Calculated properties

Within r2SCAN, LiNbO3-type zinc metagermanate (-2.4% biaxial strain in the (11-20) plane, other dimensions held) is found to have a median optical transition energy of 11.16 eV, a strain energy of 19.59 meV atom⁻¹ and an average in-plane normal stress (+ tensile, − compressive) of -13.92 GPa. K<sub>2</sub>LiScBr<sub>6</sub> in P4/mbm was studied in r2SCAN+rVV10, where its median optical transition energy equals 8.259 eV. Within r2SCAN, CsAu<sub>2</sub>PO<sub>4</sub> in I-42m is found to have a median optical transition energy of 7.348 eV. Within r2SCAN, orthorhombic barium metasilicate (-2.4% biaxial strain in the (001) plane) is found to have a median optical transition energy of 12.08 eV, a strain energy of 8.843 meV atom⁻¹ and an average in-plane normal stress (+ tensile, − compressive) of -3.479 GPa. Within TASK, AgAlGeS<sub>4</sub> in I-4 (-2% uniaxial strain along [001]) is found to have a median optical transition energy of 7.473 eV. CuNbO3 in P21/c (+2% biaxial strain in the (001) plane, other dimensions held) was studied in HLE16, where its median optical transition energy equals 3.777 eV. Within PBEsol, AlHf<sub>2</sub>NbO<sub>8</sub> in I-4m2 (-1.6% biaxial strain in the (001) plane) is found to have a median optical transition energy of 8.123 eV, a strain energy of 7.572 meV atom⁻¹ and an average in-plane normal stress (+ tensile, − compressive) of -6.194 GPa. Within PBEsol, ordered RuAs<sub>1.5</sub>P<sub>0.5</sub> in Pm is found to have a median optical transition energy of 3.392 eV. W2AlInO8 in Cm was studied in PBEsol, where its median optical transition energy equals 5.373 eV. Within r2SCAN, Cu2ZnSiS4 in Pmn21 (+1.5% uniaxial strain along [001]) is found to have a median optical transition energy of 6.138 eV, a strain energy of 1.818 meV atom⁻¹ and an applied uniaxial stress (σ > 0 for tension) of 2.249 GPa. Within PBEsol, tetragonal SrSnO3 in I4/mcm (-2.4% uniaxial strain along [110]) is found to have a median optical transition energy of 8.430 eV, a strain energy of 5.602 meV atom⁻¹ and an applied uniaxial stress (σ > 0 for tension) of -5.514 GPa. Within LDA, cinnabar cadmium(II) telluride in P3<sub>1</sub>21 (+3.6% shear strain between [11-20] and [0001]) is found to have a median optical transition energy of 3.180 eV, a strain energy of 2.511 meV atom⁻¹ and a shear stress component of 0.750 GPa. Pb<sub>2</sub>AlTaO<sub>6</sub> in P4/mmm (on the lattice of Pb2FeTaO6) was studied in r2SCAN, where its median optical transition energy equals 6.425 eV. Within Hartree-Fock, diniobium pentoxide (Nb<sub>2</sub>O<sub>5</sub>) in Pnma is found to have a median optical transition energy of 18.04 eV. Within HSE06+BSE, ordered PbSe<sub>0.5</sub>Te<sub>0.5</sub> in Cm is found to have a median optical transition energy of 2.586 eV. monogermane (GeH<sub>4</sub>) in I-43m was studied in HLE17, where its median optical transition energy equals 9.816 eV.